Q: What does mBEEF give for monoclinic AuAg2Te2 in C2/m, No. 12 (under biaxial strain of +1.2% in the (010) plane)?
A: The R(589 nm) is 51.66 %, the refractive index n (λ = 589 nm) is 2.966, the extinction coefficient k at 589 nm is 2.969, the refractive index n (λ = 193 nm) is 1.254 and the extinction coefficient k at 193 nm is 1.753.

Task: estimate the PBEsol result for NiGe2P3 in Cm (on the lattice of NiSi2P3).
Answer: R(589 nm) 39.38 %, refractive index n (λ = 589 nm) 3.619, extinction coefficient k at 589 nm 1.595, refractive index n (λ = 193 nm) 1.362 and extinction coefficient k at 193 nm 2.670

Q: What does r2SCAN give for cubic PdAuSn in F-43m, No. 216 (with the lattice vectors of AgAuSn)?
A: The R(589 nm) is 58.24 %, the refractive index n (λ = 589 nm) is 1.405, the extinction coefficient k at 589 nm is 2.770, the refractive index n (λ = 193 nm) is 1.112 and the extinction coefficient k at 193 nm is 1.695.

Q: What does r2SCAN give for tetragonal Sr2Pt4Si3 in I-4m2, No. 119 (under biaxial strain of -1% in the (100) plane)?
A: The R(589 nm) is 47.12 %, the refractive index n (λ = 589 nm) is 2.483, the extinction coefficient k at 589 nm is 2.579, the refractive index n (λ = 193 nm) is 1.442 and the extinction coefficient k at 193 nm is 1.606.

Q: What does PBEsol give for trigonal ordered Cd0.5Hg0.5Se0.75Te0.25 in P3m1, No. 156?
A: The R(589 nm) is 29.04 %, the refractive index n (λ = 589 nm) is 3.183, the extinction coefficient k at 589 nm is 0.666, the refractive index n (λ = 193 nm) is 1.709 and the extinction coefficient k at 193 nm is 2.010.

Q: What does r2SCAN give for cubic Cu3SbTe4 in P-43m, No. 215?
A: The R(589 nm) is 37.17 %, the refractive index n (λ = 589 nm) is 2.880, the extinction coefficient k at 589 nm is 1.811, the refractive index n (λ = 193 nm) is 1.327 and the extinction coefficient k at 193 nm is 1.885.

Task: estimate the HSE06+BSE result for Ca2LuSbO6 in C2/m.
Answer: R(589 nm) 10.57 % and refractive index n (λ = 589 nm) 1.963

Q: What does SCAN+rVV10 give for Sb2S2Te in I4/mmm?
A: The R(589 nm) is 62.57 %, the refractive index n (λ = 589 nm) is 5.135, the extinction coefficient k at 589 nm is 4.152, the refractive index n (λ = 193 nm) is 1.069 and the extinction coefficient k at 193 nm is 1.820.

Task: estimate the r2SCAN result for monoclinic ordered Sc2Sn0.5Ge0.5Se in P2/m, No. 10.
Answer: R(589 nm) 43.73 %, refractive index n (λ = 589 nm) 3.009, extinction coefficient k at 589 nm 2.306, refractive index n (λ = 193 nm) 1.449 and extinction coefficient k at 193 nm 1.785

Task: estimate the PBEsol result for CdHg3Zn3Se7 in R3m.
Answer: R(589 nm) 31.22 %, refractive index n (λ = 589 nm) 3.346, extinction coefficient k at 589 nm 0.756, refractive index n (λ = 193 nm) 1.991 and extinction coefficient k at 193 nm 1.729

Q: What does r2SCAN give for tetragonal MgPdAu6 in I4/mmm, No. 139 (under biaxial strain of -2.4% in the (001) plane)?
A: The R(589 nm) is 64.21 %, the extinction coefficient k at 589 nm is 3.355 and the extinction coefficient k at 193 nm is 1.515.

Task: estimate the SCAN+rVV10 result for hexagonal Hf3IrAu2Al3 in P-62m, No. 189 (under 12 GPa pressure).
Answer: R(589 nm) 50.47 %, refractive index n (λ = 589 nm) 3.350, extinction coefficient k at 589 nm 2.852, refractive index n (λ = 193 nm) 1.944 and extinction coefficient k at 193 nm 2.049

Task: estimate the TM result for tetragonal TiNi4Al5 in P4/mmm, No. 123 (under biaxial strain of -1% in the (001) plane).
Answer: R(589 nm) 50.69 %, refractive index n (λ = 589 nm) 2.367, extinction coefficient k at 589 nm 2.805, refractive index n (λ = 193 nm) 1.651 and extinction coefficient k at 193 nm 2.299

Q: What does r2SCAN give for HfPdNi2Si4 in Pm?
A: The R(589 nm) is 52.89 %, the refractive index n (λ = 589 nm) is 3.118, the extinction coefficient k at 589 nm is 3.085, the refractive index n (λ = 193 nm) is 1.775 and the extinction coefficient k at 193 nm is 2.395.

Q: What does PBEsol give for ThCuPO in P4/nmm?
A: The R(589 nm) is 43.26 %, the refractive index n (λ = 589 nm) is 4.361, the extinction coefficient k at 589 nm is 1.417, the refractive index n (λ = 193 nm) is 2.527 and the extinction coefficient k at 193 nm is 2.220.

Q: What does r2SCAN give for rhombohedral NaRuS3 in R-3, No. 148 (remark: doubtful: the cells may differ in a second way, such as a distortion that only some of them made, so their differences needn't come from the stated change)?
A: The R(589 nm) is 30.69 %, the refractive index n (λ = 589 nm) is 2.705, the extinction coefficient k at 589 nm is 1.373, the refractive index n (λ = 193 nm) is 1.724 and the extinction coefficient k at 193 nm is 1.265.

Q: What does r2SCAN give for tetragonal Ir2HgGa in P4/mmm, No. 123 (remark: doubtful)?
A: The R(589 nm) is 46.20 %, the extinction coefficient k at 589 nm is 2.523 and the refractive index n (λ = 193 nm) is 2.327.

Task: estimate the LDA result for tetragonal RbCd4Bi3 in P4/mmm, No. 123.
Answer: R(589 nm) 53.74 %, refractive index n (λ = 589 nm) 3.648, extinction coefficient k at 589 nm 3.153, refractive index n (λ = 193 nm) 0.525 and extinction coefficient k at 193 nm 1.593

Q: What does PBEsol give for MgFeCu2N in P4/mmm?
A: The R(589 nm) is 43.88 %, the refractive index n (λ = 589 nm) is 2.406, the extinction coefficient k at 589 nm is 2.355, the refractive index n (λ = 193 nm) is 1.410 and the extinction coefficient k at 193 nm is 1.722.

Task: estimate the r2SCAN result for rhombohedral FeCuBi2O6 in R3, No. 146 (remark: not the ground state; doubtful).
Answer: R(589 nm) 27.38 %, refractive index n (λ = 589 nm) 2.378, extinction coefficient k at 589 nm 1.300, refractive index n (λ = 193 nm) 2.276 and extinction coefficient k at 193 nm 1.693

Q: What does AM05 give for cubic antiperovskite Ca3GeO?
A: The R(589 nm) is 38.42 %, the refractive index n (λ = 589 nm) is 3.283, the extinction coefficient k at 589 nm is 1.726, the refractive index n (λ = 193 nm) is 1.015 and the extinction coefficient k at 193 nm is 1.689.

Q: What does PBEsol give for tetragonal Zr4NiGe in P4/mcc, No. 124 (under 6 GPa pressure)?
A: The R(589 nm) is 58.22 %, the refractive index n (λ = 589 nm) is 2.836, the extinction coefficient k at 589 nm is 3.527, the refractive index n (λ = 193 nm) is 1.557 and the extinction coefficient k at 193 nm is 2.376.

Task: estimate the PBEsol result for Au5Sn in R32 (+3% shear strain between [0001] and [1-100]).
Answer: R(589 nm) 69.37 %, refractive index n (λ = 589 nm) 1.786, extinction coefficient k at 589 nm 3.945, refractive index n (λ = 193 nm) 1.587 and extinction coefficient k at 193 nm 1.743

Q: What does HSE06+BSE give for cubic Pb2AlTaO6 in Fm-3m, No. 225?
A: The R(589 nm) is 21.11 % and the refractive index n (λ = 589 nm) is 2.700.

Q: What does r2SCAN give for Cd5Al2 in C2/c?
A: The R(589 nm) is 91.79 %, the refractive index n (λ = 589 nm) is 0.812, the extinction coefficient k at 589 nm is 6.025, the refractive index n (λ = 193 nm) is 0.101 and the extinction coefficient k at 193 nm is 1.631.

Q: What does r2SCAN give for tetragonal BaCeMn2O6 in P4/mmm, No. 123?
A: The R(589 nm) is 15.55 %, the refractive index n (λ = 589 nm) is 1.532, the extinction coefficient k at 589 nm is 0.919, the refractive index n (λ = 193 nm) is 1.955 and the extinction coefficient k at 193 nm is 0.663.

Task: estimate the r2SCAN result for orthorhombic IrGe in Pnma, No. 62 (under 3 GPa pressure).
Answer: R(589 nm) 42.80 %, refractive index n (λ = 589 nm) 3.428, extinction coefficient k at 589 nm 2.089, refractive index n (λ = 193 nm) 2.509 and extinction coefficient k at 193 nm 2.481

Task: estimate the PBEsol result for trigonal Mg2Hg4SSe5 in P3m1, No. 156.
Answer: R(589 nm) 27.20 %, refractive index n (λ = 589 nm) 3.004, extinction coefficient k at 589 nm 0.688, refractive index n (λ = 193 nm) 2.020 and extinction coefficient k at 193 nm 1.973

Task: estimate the PBEsol result for tetragonal Ir4HgGa3 in P4/mmm, No. 123 (with the lattice vectors of Ir4ZnGa3).
Answer: R(589 nm) 50.26 %, refractive index n (λ = 589 nm) 3.508, extinction coefficient k at 589 nm 2.809, refractive index n (λ = 193 nm) 2.606 and extinction coefficient k at 193 nm 1.728

Q: What does PBEsol give for trigonal Hf2Pd3Si4 in P-3m1, No. 164?
A: The R(589 nm) is 52.29 %, the refractive index n (λ = 589 nm) is 3.797, the extinction coefficient k at 589 nm is 2.970, the refractive index n (λ = 193 nm) is 1.881 and the extinction coefficient k at 193 nm is 2.198.

Task: estimate the PBEsol result for orthorhombic Zn8S3O2SeTe2 in Pmm2, No. 25.
Answer: R(589 nm) 20.52 %, refractive index n (λ = 589 nm) 2.643, extinction coefficient k at 589 nm 0.172, refractive index n (λ = 193 nm) 1.931 and extinction coefficient k at 193 nm 2.183

Q: What does PBEsol give for stannite Cu2HgSnSe4 (under biaxial strain of +1% in the (001) plane)?
A: The R(589 nm) is 30.12 %, the refractive index n (λ = 589 nm) is 2.860, the extinction coefficient k at 589 nm is 1.213, the refractive index n (λ = 193 nm) is 1.860 and the extinction coefficient k at 193 nm is 1.968.